| compound | case | theory | remark | singlet–triplet splitting ΔE_ST (singlet minus triplet, no ZPE) [eV] |
|---|---|---|---|---|
| gaseous WFCl3 | name: trichlorofluorotungsten | ωB97M-V//ωB97X-D3(BJ) | the singlet is spin-contaminated, so the true gap is probably about twice this | 0.31 |
| gaseous Si(nPr)⁻ | triplet, anion of: propylsilicon | B2GP-PLYP-D3(BJ)//ωB97X-D3(BJ) | the singlet is spin-contaminated, so the true gap is probably about twice this | 0.21 |
| gaseous Nb(OMe)2⁺ | triplet, cation of: dimethoxoniobium | PBE0-D3(BJ)//ωB97X-D3(BJ) | the singlet is spin-contaminated, so the true gap is probably about twice this | 0.28 |
| gaseous SiCl(NH3)⁻ | triplet, in loosely held pieces, anion of: amminechlorosilicon | ωB97M-V//ωB97X-D3(BJ) | the singlet is spin-contaminated, so the true gap is probably about twice this | 0.28 |
| gaseous Se(CF3)⁺ | triplet, cation of: (trifluoromethyl)selenium | B2GP-PLYP-D3(BJ)//ωB97X-D3(BJ) | the singlet is spin-contaminated, so the true gap is probably about twice this | 0.46 |
| gaseous OsOCl⁺ | triplet, cation of: chlorooxoosmium | B2GP-PLYP-D3(BJ)//ωB97X-D3(BJ) | the singlet is spin-contaminated, so the true gap may differ much; a ground state's spin is unsure | -0.04 |
| gaseous Ni(EtCp)⁺ | triplet, cation of: (ethylcyclopentadienyl)nickel | PBE0-D3(BJ)//ωB97X-D3(BJ) | the singlet is spin-contaminated, so the true gap is probably about twice this; a ground state's spin is unsure | 0.34 |
| gaseous Co(CO)⁻ | triplet, anion of: carbonylcobalt | B2GP-PLYP-D3(BJ)//ωB97X-D3(BJ) | the singlet is spin-contaminated, so the true gap is probably about twice this | 0.96 |
| gaseous TiMe3⁻ | triplet, anion of: trimethyltitanium | PBE0-D3(BJ)//ωB97X-D3(BJ) | the singlet is spin-contaminated, so the true gap may differ much; a ground state's spin is unsure | 0.18 |
| gaseous IrF3 | name: iridium trifluoride | r2SCAN-D4//ωB97X-D3(BJ) | the singlet is spin-contaminated, so the true gap is probably about twice this | 0.35 |
| gaseous IrHCl⁺ | triplet, cation of: chlorohydridoiridium | r2SCAN-D4//ωB97X-D3(BJ) | the singlet is spin-contaminated, so the true gap is probably about twice this | 0.20 |
| gaseous Nb(NMe2)3 | name: tris(dimethylamido)niobium | B2GP-PLYP-D3(BJ)//ωB97X-D3(BJ) | - | 0.10 |
| gaseous TiH2 | name: titanium dihydride | B2GP-PLYP-D3(BJ)//ωB97X-D3(BJ) | the singlet is spin-contaminated, so the true gap is probably about twice this | 0.42 |
| gaseous TiMeCl | name: chloro(methyl)titanium | ωB97M-V//ωB97X-D3(BJ) | the singlet is spin-contaminated, so the true gap is probably about twice this | 0.35 |
| gaseous RuO2I⁺ | triplet, cation of: iododioxoruthenium | PBE0-D3(BJ)//ωB97X-D3(BJ) | the singlet is spin-contaminated, so the true gap is probably about twice this; a ground state's spin is unsure | 0.03 |
| gaseous Si(SiH3)⁻ | triplet, anion of: (silyl)silicon | B2GP-PLYP-D3(BJ)//ωB97X-D3(BJ) | the singlet is spin-contaminated, so the true gap is probably about twice this | 0.23 |
| gaseous TiF(NMe2) | name: (dimethylamido)fluorotitanium | B2GP-PLYP-D3(BJ)//ωB97X-D3(BJ) | the singlet is spin-contaminated, so the true gap is probably about twice this | 0.39 |
| gaseous RuH(CO)⁻ | triplet, anion of: carbonylhydridoruthenium | r2SCAN-D4//ωB97X-D3(BJ) | the singlet is spin-contaminated, so the true gap may differ much; a ground state's spin is unsure | -0.35 |
| gaseous MoO(acac)⁺ | triplet, cation of: (acetylacetonato)oxomolybdenum | ωB97M-V//ωB97X-D3(BJ) | the singlet is spin-contaminated, so the true gap may differ much | 0.29 |
| gaseous W(PF3)2 | name: bis(trifluorophosphine)tungsten | PBE0-D3(BJ)//ωB97X-D3(BJ) | the singlet is spin-contaminated, so the true gap may differ much | 0.23 |
| gaseous TaH2Cl2⁻ | triplet, anion of: dichlorodihydridotantalum | B2GP-PLYP-D3(BJ)//ωB97X-D3(BJ) | the singlet is spin-contaminated, so the true gap is probably about twice this | 0.27 |
| gaseous MoOCl(NMe2) | name: chloro(dimethylamido)oxomolybdenum | r2SCAN-D4//ωB97X-D3(BJ) | the singlet is spin-contaminated, so the true gap may differ much; a ground state's spin is unsure | 0.06 |
| gaseous MoOCl(NEtMe) | name: chloro(ethylmethylamido)oxomolybdenum | PBE0-D3(BJ)//ωB97X-D3(BJ) | the singlet is spin-contaminated, so the true gap may differ much; a ground state's spin is unsure | 0.15 |
| gaseous Zr(NH2)⁻ | triplet, anion of: amidozirconium | ωB97M-V//ωB97X-D3(BJ) | the singlet is spin-contaminated, so the true gap is probably about twice this | 0.27 |